Computed values

## Mg<sub>6</sub>STe<sub>5</sub> (P3m1, trigonal)
DFT (PBEsol) results
real refractive index (193 nm): 1.715
Im(ñ) at 193 nm: 2.193
directionally averaged long-wavelength refractive index: 2.331